Calculated properties

Calculations on the nearest metal to an H on metal at an O vacancy holding one H (charge -1; with two electrons trapped on metals) in amorphous indium gallium oxide with an atomic In:Ga ratio of 1:1 with r2SCAN (remark: such values missed their lab check, which had only other elements; a learned potential made the glass; most sites may ionize in a larger cell; some sites aren't minima in HSE06; most sites are probably less stable than at charge +1) yield a size of the quadrupole coupling C_Q of ¹¹⁵In (mean over 12 sites where that is In) of 275 MHz, a size of the quadrupole coupling C_Q of ¹¹⁵In (lowest of 12 sites where that is In) of 111 MHz, a size of the quadrupole coupling C_Q of ¹¹⁵In (highest of 12 sites where that is In) of 442 MHz, a scatter (1σ) of the size of the quadrupole coupling C_Q of ¹¹⁵In (over 12 sites where that is In) of 101 MHz, a size of the quadrupole coupling C_Q of ¹¹⁵In (mean over the 9 sites where it's bonded to 4 O and 1 H) of 300 MHz and a size of the quadrupole coupling C_Q of ¹¹⁵In (mean over the 3 sites where it's bonded to 5 O and 1 H) of 200 MHz.

Calculations on a metal with a share of the trapped electrons at an O vacancy (charge 0) in amorphous multicomponent oxide with In, Ga and Zn cations in a mole ratio of 2:1:1 with HSE06 on r2SCAN geometries (remark: such values missed their lab check, which had only other elements; a learned potential made the glass; some sites may ionize in a larger cell; some sites include a lasting rearrangement of the glass) yield a size of the quadrupole coupling C_Q of ¹¹⁵In (mean over 35 sites where that is In) of 252 MHz, a size of the quadrupole coupling C_Q of ¹¹⁵In (lowest of 35 sites where that is In) of 136 MHz, a size of the quadrupole coupling C_Q of ¹¹⁵In (highest of 35 sites where that is In) of 433 MHz, a scatter (1σ) of the size of the quadrupole coupling C_Q of ¹¹⁵In (over 35 sites where that is In) of 81 MHz and a size of the quadrupole coupling C_Q of ¹¹⁵In (mean over the 20 sites where it's bonded to 4 O) of 253 MHz.

Calculations on a metal with a share of the trapped electrons at an O vacancy holding one H (charge -1; with two electrons trapped on metals) in amorphous multicomponent oxide with In, Ga and Zn cations in a mole ratio of 1:1:4 with HSE06 on r2SCAN geometries (remark: such values missed their lab check, which had only other elements; a learned potential made the glass; most sites may ionize in a larger cell; some sites include a lasting rearrangement of the glass; most sites are probably less stable than at charge +1) yield a size of the quadrupole coupling C_Q of ¹¹⁵In (mean over 15 sites where that is In) of 269 MHz, a size of the quadrupole coupling C_Q of ¹¹⁵In (lowest of 15 sites where that is In) of 138 MHz, a size of the quadrupole coupling C_Q of ¹¹⁵In (highest of 15 sites where that is In) of 479 MHz, a scatter (1σ) of the size of the quadrupole coupling C_Q of ¹¹⁵In (over 15 sites where that is In) of 93 MHz, a size of the quadrupole coupling C_Q of ¹¹⁵In (mean over the 5 sites where it's bonded to 3 O) of 272 MHz and a size of the quadrupole coupling C_Q of ¹¹⁵In (mean over the 7 sites where it's bonded to 4 O) of 236 MHz.

With HSE06 on r2SCAN geometries, we obtain for a metal with a share of the trapped electrons at interstitial H (charge -1; with two electrons trapped on metals) in amorphous indium gallium oxide with an atomic In:Ga ratio of 1:2 (remark: such values missed their lab check, which had only other elements; a learned potential made the glass; some sites may ionize in a larger cell; some sites aren't minima in HSE06; most sites include a lasting rearrangement of the glass; most sites are probably less stable than at charge +1) a size of the quadrupole coupling C_Q of ¹¹⁵In (mean over the 10 sites where it's bonded to 5 O) of 266 MHz.